ordered Hg0.25Mg0.625Zn0.125S0.5Se0.5 in P1, #1 by DFT-PBE -> D_calc 4.221 g/cm3, average distance from each atom to its closest neighbor 2.486 Å, lattice parameter a 7.200 Å, cell length b 8.305 Å, c lattice constant 8.305 Å, mean interatomic distance between zinc and its 4 nearest neighbouring atoms 2.436 Å
Sc2PBr2Cl in Pmmm by DFT-PBE -> D_calc 3.529 g/cm3, average distance from each atom to its closest neighbor 2.617 Å, lattice parameter a 5.172 Å, cell length b 5.357 Å, c lattice constant 5.369 Å, mean interatomic distance between bromine and its 2 nearest neighbouring atoms 2.632 Å
ordered Hf0.5Zr0.5GeO4 in I-4m2, #119 by DFT-PBEsol -> D_calc 6.394 g/cm3, average distance from each atom to its closest neighbor 1.824 Å, lattice parameter a 6.703 Å, c lattice constant 6.277 Å, mean interatomic distance between germanium and its 4 nearest neighbouring atoms 1.764 Å
HfAl2O5 in Cmcm, #63 by DFT-r2SCAN -> D_calc 5.912 g/cm3, average distance from each atom to its closest neighbor 1.876 Å, lattice parameter a 3.634 Å, cell length b 9.504 Å, c lattice constant 10.16 Å, mean interatomic distance between hafnium and its 6 nearest neighbouring atoms 2.071 Å
Cs2InAlCl6 in Fm-3m by DFT-PBEsol -> D_calc 3.472 g/cm3, average distance from each atom to its closest neighbor 2.682 Å, lattice parameter a 10.59 Å, average nearest-neighbor distance for chlorine atoms 2.336 Å
InSc3O6 in R3, #146 by DFT-PBE -> D_calc 4.694 g/cm3, average distance from each atom to its closest neighbor 2.082 Å, lattice parameter a 5.408 Å, c lattice constant 14.48 Å, mean interatomic distance between indium and its 6 nearest neighbouring atoms 2.224 Å, mean interatomic distance between scandium and its 6 nearest neighbouring atoms 2.144 Å
AlGa4B3N4As4 in P3m1, #156 by DFT-PBEsol -> D_calc 5.270 g/cm3, average distance from each atom to its closest neighbor 1.846 Å, lattice parameter a 6.733 Å, c lattice constant 5.570 Å, average nearest-neighbor distance for aluminum atoms 1.851 Å, average nearest-neighbor distance for boron atoms 1.568 Å
Ni5Fe3B4 in Pm, #6 by DFT-PBE -> D_calc 7.819 g/cm3, average distance from each atom to its closest neighbor 2.114 Å, lattice parameter a 5.005 Å, cell length b 4.251 Å, c lattice constant 5.033 Å, lattice angle β of the conventional cell 90.45 deg
rhombohedral FeLaO3 by DFT-PBE -> D_calc 6.853 g/cm3, average distance from each atom to its closest neighbor 2.067 Å, lattice parameter a 5.535 Å, c lattice constant 13.30 Å, mean interatomic distance between lanthanum and its 6 nearest neighbouring atoms 2.603 Å [experiment: FeLaO3 (orthorhombic perovskite, Pbnm setting, Pnma): density 6.656 g/cm³ (X-ray density)]
VPd3Ni2Ge3 in Amm2 by DFT-PBEsol -> D_calc 9.442 g/cm3, average distance from each atom to its closest neighbor 2.438 Å, lattice parameter a 3.693 Å, cell length b 10.52 Å, c lattice constant 6.385 Å, mean interatomic distance between germanium and its 9 nearest neighbouring atoms 2.528 Å
SnHfO4 in I4_1/a, #88 by DFT-PBE -> D_calc 8.562 g/cm3, average distance from each atom to its closest neighbor 2.025 Å, lattice parameter a 5.119 Å, c lattice constant 10.69 Å, mean interatomic distance between hafnium and its 4 nearest neighbouring atoms 2.136 Å, mean interatomic distance between tin and its 4 nearest neighbouring atoms 2.003 Å
ScInGaAlN4 in P2/m by DFT-PBEsol -> D_calc 6.261 g/cm3, average distance from each atom to its closest neighbor 2.123 Å, lattice parameter a 5.290 Å, cell length b 3.100 Å, c lattice constant 5.349 Å, lattice angle β of the conventional cell 109.1 deg
Sc4Au4Sn3Ge in P-43m by DFT-r2SCAN -> D_calc 8.806 g/cm3, average distance from each atom to its closest neighbor 2.757 Å, lattice parameter a 6.410 Å, mean interatomic distance between tin and its 4 nearest neighbouring atoms 2.795 Å, mean interatomic distance between germanium and its 4 nearest neighbouring atoms 2.718 Å
Ta3HfO8 in C2/m, #12 by DFT-PBEsol -> D_calc 9.889 g/cm3, average distance from each atom to its closest neighbor 2.027 Å, lattice parameter a 9.802 Å, cell length b 5.972 Å, c lattice constant 4.873 Å, lattice angle β of the conventional cell 90.58 deg
ordered In0.5Al0.5P in P3m1, #156 by DFT-PBEsol -> D_calc 3.717 g/cm3, average distance from each atom to its closest neighbor 2.415 Å, lattice parameter a 8.004 Å, c lattice constant 6.563 Å, mean interatomic distance between aluminum and its 4 nearest neighbouring atoms 2.392 Å
Ta3Se4 in C2/m, #12 by DFT-PBE -> D_calc 10.22 g/cm3, average distance from each atom to its closest neighbor 2.611 Å, lattice parameter a 14.20 Å, cell length b 3.369 Å, c lattice constant 6.390 Å, lattice angle β of the conventional cell 114.1 deg
ordered CsPbBr2.5Cl0.5 in I4/mmm, #139 by DFT-r2SCAN -> D_calc 4.528 g/cm3, average distance from each atom to its closest neighbor 3.164 Å, lattice parameter a 8.400 Å, c lattice constant 11.59 Å, mean interatomic distance between bromine and its 2 nearest neighbouring atoms 2.969 Å, mean interatomic distance between chlorine and its 2 nearest neighbouring atoms 2.833 Å
NiPdCoRuSi8 in Cm, #8 by DFT-PBEsol -> D_calc 5.448 g/cm3, average distance from each atom to its closest neighbor 2.325 Å, lattice parameter a 13.12 Å, cell length b 3.869 Å, c lattice constant 6.696 Å, lattice angle β of the conventional cell 99.75 deg
Sb3Al3P2As4 in Cm, #8 by DFT-PBEsol -> D_calc 4.726 g/cm3, average distance from each atom to its closest neighbor 2.483 Å, lattice parameter a 15.30 Å, cell length b 4.004 Å, c lattice constant 9.730 Å, lattice angle β of the conventional cell 107.7 deg
Al5InGa2N8 in Cm by DFT-PBEsol -> D_calc 4.621 g/cm3, average distance from each atom to its closest neighbor 1.913 Å, lattice parameter a 10.29 Å, cell length b 6.359 Å, c lattice constant 7.524 Å, lattice angle β of the conventional cell 133.0 deg
ordered Mg0.5Cd0.5Al2O4 in F-43m, #216 by DFT-PBEsol -> D_calc 4.390 g/cm3, average distance from each atom to its closest neighbor 1.944 Å, lattice parameter a 8.261 Å, mean interatomic distance between aluminum and its 6 nearest neighbouring atoms 1.935 Å
Ti2SnZrBa4O12 in Pmm2, #25 by DFT-PBEsol -> D_calc 6.381 g/cm3, average distance from each atom to its closest neighbor 2.125 Å, lattice parameter a 5.789 Å, cell length b 8.096 Å, c lattice constant 5.813 Å, mean interatomic distance between tin and its 6 nearest neighbouring atoms 2.064 Å
In4Au3AgN4I4 in C2, #5 by DFT-PBE -> D_calc 7.103 g/cm3, average distance from each atom to its closest neighbor 2.326 Å, lattice parameter a 7.720 Å, cell length b 13.27 Å, c lattice constant 7.874 Å, lattice angle β of the conventional cell 93.21 deg
WNb3S4Te4 in R3m, #160 by PBE+D3(BJ) -> D_calc 7.043 g/cm3, average distance from each atom to its closest neighbor 2.538 Å, lattice parameter a 6.871 Å, c lattice constant 19.05 Å, mean interatomic distance between tungsten and its 6 nearest neighbouring atoms 2.581 Å, mean interatomic distance between niobium and its 6 nearest neighbouring atoms 2.628 Å